{"compound": "Cr3Si-type Nb3Rh", "method": "GGA-PBEsol", "density of states within about 0.2 eV of the Fermi level [states/eV per atom]": 0.786, "shear modulus (Hill average) [GPa]": 92.40, "Young's modulus (Hill average) [GPa]": 243.2, "elastic constant C11 [GPa]": 407.9, "elastic constant C12 [GPa]": 126.4, "elastic constant C44 [GPa]": 69.27}
{"compound": "orthorhombic In2 Zn1", "space_group": "Cmmm", "system": "keeping the MgIn2 lattice", "method": "HISS", "density of states within about 0.2 eV of the Fermi level [states/eV per atom]": 0.374}
{"compound": "hexagonal Rh1 Ru7", "space_group": "P-6m2", "method": "r²SCAN", "density of states within about 0.2 eV of the Fermi level [states/eV per atom]": 0.796}
{"compound": "rhombohedral Ba1 Cu1 Li1 Si1", "space_group": "R3m", "system": "keeping the BaPdCuSi lattice", "method": "r²SCAN", "density of states within about 0.2 eV of the Fermi level [states/eV per atom]": 0.365, "mean Fermi velocity [10⁵ m/s]": 4.829, "Drude plasma energy (mean over directions) [eV]": 3.453, "Drude plasma energy (in the basal plane) [eV]": 3.916, "Drude plasma energy (along c) [eV]": 2.259, "resistivity times mean free path, ρλ (mean over directions) [10⁻¹⁶ Ω m²]": 23.44}
{"compound": "tetragonal Ag1 Cu5 Pt2", "space_group": "I4/mmm", "method": "vdW-DF-cx", "density of states within about 0.2 eV of the Fermi level [states/eV per atom]": 0.370}
{"compound": "tetragonal Ba1 Ca2 Cu1 La1", "space_group": "P4/mmm", "method": "r²SCAN", "density of states within about 0.2 eV of the Fermi level [states/eV per atom]": 1.093, "Drude plasma energy (mean over directions) [eV]": 2.360, "Drude plasma energy (in the basal plane) [eV]": 2.090, "Drude plasma energy (along c) [eV]": 2.822, "resistivity times mean free path, ρλ (mean over directions) [10⁻¹⁶ Ω m²]": 25.47, "resistivity times mean free path, ρλ (in the basal plane) [10⁻¹⁶ Ω m²]": 31.86}
{"compound": "Au5Al", "space_group": "P-62m", "method": "GGA-PBEsol", "density of states within about 0.2 eV of the Fermi level [states/eV per atom]": 0.294, "Drude plasma energy (mean over directions) [eV]": 7.440, "Drude plasma energy (in the basal plane) [eV]": 6.835, "Drude plasma energy (along c) [eV]": 8.523, "resistivity times mean free path, ρλ (mean over directions) [10⁻¹⁶ Ω m²]": 10.18, "resistivity times mean free path, ρλ (in the basal plane) [10⁻¹⁶ Ω m²]": 11.72}
{"compound": "HfTiN", "space_group": "P4/nmm", "method": "OFR2", "density of states within about 0.2 eV of the Fermi level [states/eV per atom]": 0.484}
{"compound": "SnSi4C", "space_group": "Imm2", "system": "at 8 GPa", "method": "r²SCAN+SOC", "density of states within about 0.2 eV of the Fermi level [states/eV per atom]": 0.211}
{"compound": "cubic Al3 Rh1", "space_group": "Pm-3n", "method": "rVV10", "density of states within about 0.2 eV of the Fermi level [states/eV per atom]": 0.187}
{"compound": "orthorhombic N3 O1 Zr4", "space_group": "Cmmm", "method": "r²SCAN+SOC", "density of states within about 0.2 eV of the Fermi level [states/eV per atom]": 0.350}
{"compound": "tetragonal Ru1 Ta2", "space_group": "I4/mmm", "method": "HSE", "density of states within about 0.2 eV of the Fermi level [states/eV per atom]": 0.583, "mean Fermi velocity [10⁵ m/s]": 4.806}
{"compound": "CaCuIn2", "space_group": "Cmcm", "system": "at 2 GPa", "method": "r²SCAN+SOC", "density of states within about 0.2 eV of the Fermi level [states/eV per atom]": 0.273}
{"compound": "monoclinic Hf1 Mo1 Ta1 W1", "space_group": "Pm", "method": "DFT-LDA", "density of states within about 0.2 eV of the Fermi level [states/eV per atom]": 0.948, "mean Fermi velocity [10⁵ m/s]": 4.586}
{"compound": "cubic Ag1 Pd4 Y1", "space_group": "F-43m", "method": "GAM", "density of states within about 0.2 eV of the Fermi level [states/eV per atom]": 0.838}
{"compound": "cubic Mo4 Sc1 Ta1", "space_group": "F-43m", "method": "HSE", "density of states within about 0.2 eV of the Fermi level [states/eV per atom]": 0.337, "shear modulus (Hill average) [GPa]": 79.92, "Young's modulus (Hill average) [GPa]": 213.6, "elastic constant C11 [GPa]": 305.6, "elastic constant C12 [GPa]": 174.2, "elastic constant C44 [GPa]": 91.08}
{"compound": "tetragonal Ir2 Li1 Zr1", "space_group": "P4/mmm", "method": "vdW-DF2", "density of states within about 0.2 eV of the Fermi level [states/eV per atom]": 0.638}
{"compound": "WCo", "space_group": "Pmma", "method": "LDA+SOC", "density of states within about 0.2 eV of the Fermi level [states/eV per atom]": 0.843, "mean Fermi velocity [10⁵ m/s]": 3.712}
{"compound": "ScGaAl", "space_group": "P4/nmm", "method": "GGA-PBEsol", "density of states within about 0.2 eV of the Fermi level [states/eV per atom]": 0.650, "shear modulus (Hill average) [GPa]": 51.72, "Young's modulus (Hill average) [GPa]": 129.8, "elastic constant C11 [GPa]": 144.7, "elastic constant C12 [GPa]": 72.90, "elastic constant C13 [GPa]": 42.63}
{"compound": "hexagonal Al3 Co1 Ir2 Ti3", "space_group": "P-62m", "method": "DFT-LDA", "density of states within about 0.2 eV of the Fermi level [states/eV per atom]": 0.569, "spin polarisation near the Fermi level [%]": 11.57, "largest spin moment on one atom [μB]": 0.200}
{"compound": "Rb2AuF5", "space_group": "P4/mmm", "system": "on the lattice of Rb2CuF5", "method": "PBEsol+SOC", "density of states within about 0.2 eV of the Fermi level [states/eV per atom]": 0.620}
{"compound": "tetragonal Au3 Hf2 Rh1", "space_group": "P4mm", "method": "LAK", "density of states within about 0.2 eV of the Fermi level [states/eV per atom]": 0.410}
{"compound": "orthorhombic N4 Sc3 Zr1", "space_group": "Cmmm", "system": "keeping the Sc3TiN4 lattice", "method": "WC", "density of states within about 0.2 eV of the Fermi level [states/eV per atom]": 0.140}
{"compound": "monoclinic Ni4 S3 Te1", "space_group": "Pm", "method": "HSE", "density of states within about 0.2 eV of the Fermi level [states/eV per atom]": 0.493}
{"compound": "Cd2B", "space_group": "P-3m1", "method": "DFT-LDA", "density of states within about 0.2 eV of the Fermi level [states/eV per atom]": 0.283}
{"compound": "trigonal Nb1 V1 W1", "space_group": "P-3m1", "system": "[0001], [1-100] shear strain component = +5.4%", "method": "r²SCAN", "density of states within about 0.2 eV of the Fermi level [states/eV per atom]": 1.057, "energy relative to the unstrained cell [meV/atom]": 7.567, "shear stress [GPa]": 3.275}
{"compound": "rhombohedral Ga3 In2 S2", "space_group": "R-3m", "method": "GGA-PBEsol", "density of states within about 0.2 eV of the Fermi level [states/eV per atom]": 0.319}
{"compound": "tetragonal Cs1 F2", "space_group": "I4/mmm", "system": "[110], [001] shear strain component = +1.8%", "method": "HSE", "density of states within about 0.2 eV of the Fermi level [states/eV per atom]": 0.401, "mean Fermi velocity [10⁵ m/s]": 5.769, "energy relative to the unstrained cell [meV/atom]": 0.178, "shear stress [GPa]": 0.146}
{"compound": "orthorhombic Ba1 N3 Ti2", "space_group": "Immm", "method": "LDA (VWN)", "density of states within about 0.2 eV of the Fermi level [states/eV per atom]": 0.386}
{"compound": "SrAgSi3", "space_group": "I4mm", "system": "+2.4% biaxial strain in the (110) plane, other dimensions held", "method": "GGA-PBEsol", "density of states within about 0.2 eV of the Fermi level [states/eV per atom]": 0.241, "energy relative to the unstrained cell [meV/atom]": 11.74, "mean in-plane stress, positive in tension [GPa]": 3.864}
{"compound": "rhombohedral Cd2 Se1 Te1", "space_group": "R-3m", "method": "TASK", "density of states within about 0.2 eV of the Fermi level [states/eV per atom]": 0.161, "mean Fermi velocity [10⁵ m/s]": 3.694}
{"compound": "hexagonal La1 Si1 Zn1", "space_group": "P63/mmc", "method": "TM", "density of states within about 0.2 eV of the Fermi level [states/eV per atom]": 0.732}